Crystal, Symmetry, Case, Method, Remark, Result
the reaction AlH(EtCp)* → Al(EtCp)* + H* on Al-terminated NiAl(100), -, -, rev-vdW-DF2, "this method missed its lab check; an adsorbate's ring lies on the surface, and has nearly left its metal", activation barrier from the adsorbed reactant 0.64 eV
indium interstitial in amorphous NbN, -, "relaxation started from the biggest holes in the network, averaged over sites", RPBE on r2SCAN geometries, the same calculation in r2SCAN missed its lab check; a learned potential made the glass; other atoms move most in some hops; the glass settled further at some sites; single hops understate the barrier to diffusion, barrier of the easiest single hop 1.78 eV
the aqueous cleavage of the Ge-O bond of Ge(OH)3-OGe(OH)3 (a cluster model of GeO2) by H3PO4, -, "no further explicit waters, etchant at 1 mol/L, associative path", ωB97M-V/SMD//B3LYP-D4, this method missed its lab check, "Gibbs energy barrier at 25 °C (largest rise from the reactants or any minimum reached first) 34.3 kJ/mol; log10 of the Eyring rate per bond in s⁻¹ (25 °C, 1 mol/L of etchant) 6.8; log10 of the second-order Eyring rate constant per bond in L mol⁻¹ s⁻¹ (25 °C, dilute limit) 8.3"
dissociation of adsorbed CH3CH2OH into adsorbed CH2CH2OH and H on N(CH3)2-precovered Mo(110) (4.5 N(CH3)2 per nm²), -, A = 1.12 nm², harmonic transition-state theory on rev-vdW-DF2, "this method missed its lab check on clean surfaces' barriers; the layer rearranges into a higher form than its reference, and a lower one may exist", "log10 of the forward rate constant in s⁻¹ (200 °C) 3.4; log10 of the forward rate constant in s⁻¹ (300 °C) 5.0; log10 of the forward rate constant in s⁻¹ (400 °C) 6.1; log10 of the backward rate constant in s⁻¹ (300 °C, per site at unit coverages) 3.9; log10 of the reaction probability per collision from the gas (300 °C, if the layer doesn't block it) -8.3"
O vacancy with added OH near the interface of SiO2 on Si(001) (model 2), -, "in the silicon, 0.8 Å away from interface 1", DFT-HSE06, one site in one model; a metastable level; a lower structure may be missing; this method missed its lab check, transition level above valence band of Si (0/-1) 0.98 eV
"neodymium-doped ZrO2 in the polar Pca2_1 phase, Nd on 6.25% of cation sites with compensating V_O on 1.56% of O sites", -, "film constrained in plane to the (001) net of the polar phase, biaxially strained by -2%, own lowest-energy orientation, alloy modeled by one Zr30Nd2O63 SQS", r2SCAN+rVV10, not checked against measurements, shortest edge of the pseudocubic cell 4.982 Å; middle edge of the pseudocubic cell 5.189 Å; longest edge of the pseudocubic cell 5.316 Å
amorphous In-Ga oxide (In:Ga = 1:2), -, "In atom (bonded to 5 O at 2.07 to 2.40 Å), defect-free, quenched sample 7", HSE06 on r2SCAN geometries, "such values missed their lab check, which had only other elements; a learned potential made the glass", quadrupole coupling C_Q of ¹¹⁵In -339 MHz
Cl-Si(100)(2×1) with one Si-Cl bond on each dimer atom, -, "one impact of a neutral 50 eV Ar atom, incident at 30° from the normal, on a line that passes 1.19 Å from Cl 1.9 Å above the top and 1.03 Å from Si 1.2 Å below the top, slab at 0 K, depths below the host's highest atom, negative above it", r2SCAN molecular dynamics, "one trajectory, not a mean", depth of the projectile (at 23.1 fs) -2.84 Å; depth of the projectile (at 28.3 fs) -2.50 Å; depth of the projectile (at 60.5 fs) -1.10 Å; depth of the projectile (at 132.5 fs) -1.48 Å; depth of the projectile (at 211.2 fs) -2.78 Å; depth of the projectile (at 298 fs) -4.86 Å
wet-etch step in which aqueous HF2⁻ breaks the Si-N bond of the SiBN cluster model SiF3-NHBH2, -, "with 3 extra explicit water molecules and 1 M etchant, via an associative route", ωB97M-V/C-PCM//B3LYP-D4, this method missed its lab check, "Gibbs energy of the reactant complex relative to the separated reactants (25 °C) 26.8 kJ/mol; Gibbs energy of the first intermediate relative to the separated reactants (adduct, 25 °C) -14.4 kJ/mol; Gibbs energy of the second intermediate relative to the separated reactants (adduct, 25 °C) 40.0 kJ/mol; Gibbs energy of the product complex relative to the separated reactants (25 °C) -92.4 kJ/mol"
Si(CH3)3(OC(CH3)(CHC(CH3)(O))) adsorbed on the Pt(111) surface, -, -, RPBE//rev-vdW-DF2, the same calculation in rev-vdW-DF2 missed its lab check, "adsorption energy (negative if bound) 0.43 eV; formation energy (against CH4(g), H2O(g), SiH4(g) and H2(g)) 7.50 eV"
vacuum-separated ZrO2 (101) slab containing 5 cation planes and constructed from the non-centrosymmetric orthorhombic structure (space group Pca2_1), -, "uncapped clean surfaces, c-axis polar", LDA on r2SCAN+rVV10 geometries, not checked against measurements; includes the effect of the field from its faces' net charge; it may have no barrier to the lower form; only metastable, "excess energy per surface area (mean of both faces, relative to the crystal) 1.905 J/m²; energy relative to the bulk monoclinic (P21/c) phase 922.1 meV per cation"
4H-SiC, #186, "complex of oxygen substituting for carbon and aluminum substituting for silicon (O_{C}–Al_{Si}), 4H polytype, charge 0, spin 1/2, on the hexagonal site of C and the quasi-cubic site of Si, about C1 symmetry, nucleus: C with 4 Si at 1.85 to 1.88 Å, 1.85 Å from the atom with the most spin", r2SCAN on HSE06 geometries, in a test radical the isotropic part was over 25% off the all-electron value, isotropic ¹³C hyperfine coupling a 6.87 MHz; axial ¹³C hyperfine coupling b (A∥ = a + 2b) 3.73 MHz